Calculated properties

## lithium osmium oxide (Li3OsO4) [C2/m], (010) surface plane, thickness t = 5.8 Å
r2SCAN results
remark: not the ground state
magnetization M: 0.25 μ_B/atom

## MnFe3 intermetallic [P6_3/mmc], (0001) surface plane, thickness t = 3.9 Å
PBEsol results
remark: doubtful
magnetization M: 0.36 μ_B/atom

## Fe2PVO7, (010) film, about 8 Å thick ({11-20} on the underlying hexagonal axes)
PBEsol results
magnetization M: 0.73 μ_B/atom

## hafnium iron germanide (HfFe4Ge2) [P4_2/mnm], (100) surface plane, thickness t = 3.5 Å
HSE06 results
magnetization M: 1.65 μ_B/atom

## silver copper fluoride (Ag2Cu3F8) [C2/m]
r2SCAN+rVV10 results
magnetization M: 0.23 μ_B/atom

## MnNi3Ga2 intermetallic [P-3m1], (10-10) surface plane, thickness t = 3.5 Å
HSE06 results
magnetization M: 0.77 μ_B/atom

## iron rhodium germanide (FeRh2Ge), (100) slab, slab thickness of about 8 Å, indexed in the ordered cell, Fe atoms nearest the surface replaced with Mn
PBEsol results
magnetization M: 1.00 μ_B/atom

## Co3Ga intermetallic, (100) slab, ~7 Å thick
HSE06 results
magnetization M: 1.19 μ_B/atom

## RuIrCo4 intermetallic [Amm2]
HSE06 results
magnetization M: 1.50 μ_B/atom

## CaCu4Zn4 intermetallic, (101) slab, slab thickness of about 11 Å, indexed in the ordered cell, Cu atoms nearest the surface replaced with Mn
PBEsol results
magnetization M: 0.31 μ_B/atom

## TaCo2Ni [R-3m], (0001) surface, 12.3 Å film
PBEsol results
magnetization M: 0.27 μ_B/atom

## MoIr8, (100) film, about 8 Å thick ({110} on the underlying cubic axes), with Co for the outermost Ir
HSE06 results
magnetization M: 0.83 μ_B/atom

## Ba2Mn3As2O2(100) surface [I4/mmm], thickness t = 7.8 Å
PBEsol results
remark: not the ground state
magnetization M: 0.99 μ_B/atom

## FeCoNi, (001) film, about 11 Å thick (on the ordered crystal's own axes), with Mn for the outermost Fe
HISS results
magnetization M: 2.06 μ_B/atom

## CrOCl [Pmmn]
r2SCAN+rVV10 results
magnetization M: 1.00 μ_B/atom

## MnPd4Zn3 intermetallic [Pmmm]
r2SCAN+rVV10 results
magnetization M: 0.59 μ_B/atom

## MnPt2Zn8 [Immm]
r2SCAN+rVV10 results
remark: not the ground state
magnetization M: 0.32 μ_B/atom

## wolframite NiWO4
HSE06 results
remark: not the ground state
magnetization M: 0.33 μ_B/atom

## Co8Au intermetallic [I4/mmm], (001) surface plane, thickness t = 5.3 Å
PBEsol results
magnetization M: 1.58 μ_B/atom

## GeCr2VSe6 [R3]
BEEF-vdW results
magnetization M: 0.73 μ_B/atom

## Fe2Pd6Au intermetallic [Fmmm]
HSE06 results
magnetization M: 0.94 μ_B/atom

## plutonium antimonide (PuSb) [Fm-3m], (001) surface plane, thickness t = 15.3 Å
LDA (VWN) results
magnetization M: 2.51 μ_B/atom

## vanadium palladium telluride (VPdTe4) [Cm], 2D sheet, 2 monolayers
HSE06+D3(BJ) results
magnetization M: 0.17 μ_B/atom

## strontium ruthenium lead oxide (SrRuPb2O6) [P2_1/c], (001) surface plane, thickness t = 12.4 Å
r2SCAN results
magnetization M: 0.20 μ_B/atom

## Fe3PtNi2 intermetallic [Cmmm]
PBEsol results
magnetization M: 1.60 μ_B/atom

## CoCu5Al intermetallic [I4mm], (100) surface plane, thickness t = 5.2 Å
r2SCAN results
remark: doubtful: the cells may differ in a second way, such as a distortion that only some of them made, so their differences needn't come from the stated change
magnetization M: 0.27 μ_B/atom

## Co2FeIn intermetallic [Immm]
r2SCAN+rVV10 results
magnetization M: 1.37 μ_B/atom

## Fe2Pt2Cu3Ni3 intermetallic [Pm]
r2SCAN results
magnetization M: 0.79 μ_B/atom

## CoCu7 intermetallic [P2_1/m], (010) surface plane, thickness t = 6.2 Å
r2SCAN results
magnetization M: 0.24 μ_B/atom

## PdFeOTe(100) surface [P4/nmm], thickness t = 5.8 Å
HSE06 results
magnetization M: 0.90 μ_B/atom

## Ti2WCr3 [P4/mmm]
SCAN results
magnetization M: 0.59 μ_B/atom

## PtCo3Rh2Al6 [Amm2]
HSE06 results
remark: doubtful
magnetization M: 0.27 μ_B/atom